First-principles data

| Formula | Case | Theory | Remark | Bond dissociation energy (BDE) at 0 K [eV] |
|---|---|---|---|---|
| the gas-phase dissociation Ir(Me-amd)(C2H4)2 → Ir(Me-amd)(C2H4) + C2H4 | Me-amd: N,N'-dimethylacetamidinato | PBE0-D3(BJ)//ωB97X-D3(BJ) | not checked against measurements | 2.20 |
| gas-phase dissociation GaMe2Cl → GaMe2 + Cl | - | B2GP-PLYP-D3(BJ)//ωB97X-D3(BJ) | not checked against measurements | 4.70 |